Computed values

| Formula | Case | Method | Remark | Thermodynamically stable charge state for all Fermi levels in the In0.5Ga0.5As gap [e] |
|---|---|---|---|---|
| Ga dangling bond (backed by three As) after H addition, near the Al2O3/In0.5Ga0.5As(110) interface | d = 1.1 Å into In0.5Ga0.5As, measured from interface 1 (Al2O3 on the upper (110) face of In0.5Ga0.5As) | HSE06 hybrid DFT | one site in one model; shallow levels aren't counted; a lower structure may be missing | 0.00 |